Computed values

Compound & Symmetry & Functional & Result \\
\hline
Ga$_3$HfBr$_7$ & Cm, no. 8 & r2SCAN+rVV10 shifted to the HSE06 gap & n (λ = 589 nm, E nearly ⊥ bc) 2.28; refractive index along the b axis at 589 nm 2.35; 589 nm refractive index for polarization 4° off the c-axis 2.40 \\
RbCuWS$_4$ & P2$_1$/m, no. 11 & r2SCAN+rVV10 shifted to the HSE06 gap & index of refraction at 589 nm almost perpendicular to the ab-plane 2.47; refractive index along the b axis at 589 nm 2.52; RI at 589 nm (vibration direction 9° from a) 2.83 \\
Bi$_3$V$_{16}$O$_{32}$ & P1, no. 1 & r2SCAN+U shifted to the HSE06 gap & refractive index at 589 nm for light polarized at 45° to b 2.24; RI at 589 nm (vibration direction 30° from a) 2.45; 589 nm refractive index for polarization 46° off the c-axis 2.73 \\
Fr$_2$TaAt$_6$ & I4/mmm, no. 139 & r2SCAN+rVV10 shifted to the HSE06 gap & refractive index at 589 nm (E ⊥ c) 2.63; index of refraction for c-polarized light (589 nm) 3.04 \\
Au(HF$_2$)F$_4$ & C2, no. 5 & r2SCAN+rVV10 shifted to the HSE06 gap & RI at 589 nm (vibration direction 33° from a) 1.81; refractive index along the b axis at 589 nm 1.82; 589 nm refractive index for polarization 39° off the c-axis 1.96 \\
CsWH$_2$Cl$_8$ & P$\bar{1}$, no. 2 & r2SCAN+U+rVV10 shifted to the HSE06 gap & RI at 589 nm (vibration direction 47° from a) 2.10; RI at 589 nm (vibration direction 51° from a) 2.17; refractive index at 589 nm for light polarized at 43° to b 2.25 \\
C$_4$H$_{14}$Cl$_2$N$_2$OV & C2/c, no. 15 & r2SCAN+rVV10 shifted to the HSE06 gap & RI at 589 nm (vibration direction 26° from a) 1.61; 589 nm refractive index for polarization 49° off the c-axis 1.64; refractive index along the b axis at 589 nm 1.68 \\
Li$_2$LaIrH$_8$ & P$\bar{3}$, no. 147 & r2SCAN shifted to the HSE06 gap & refractive index at 589 nm (E ⊥ c) 2.32; index of refraction for c-polarized light (589 nm) 2.39 \\
RbPuSnCl$_6$ & P312, no. 149 & r2SCAN+rVV10 shifted to the HSE06 gap & refractive index at 589 nm (E ⊥ c) 1.75; index of refraction for c-polarized light (589 nm) 1.70 \\
CH$_3$N$_5$OZn & Pbcm, no. 57 & r2SCAN+rVV10 shifted to the HSE06 gap & index of refraction along a at a wavelength of 589 nm 1.85; refractive index along the b axis at 589 nm 1.85; index of refraction for c-polarized light (589 nm) 1.56 \\
V$_2$OF$_5$ & P1, no. 1 & r2SCAN+U shifted to the HSE06 gap & RI at 589 nm (vibration direction 16° from a) 1.84; 589 nm refractive index for polarization 44° off the c-axis 1.86; refractive index at 589 nm for light polarized at 41° to b 2.00 \\
Ba3Sr5Mo8O24 & P222 & r2SCAN+U shifted to the HSE06 gap & index of refraction along a at a wavelength of 589 nm 1.36; refractive index along the b axis at 589 nm 2.70; index of refraction for c-polarized light (589 nm) 2.72 \\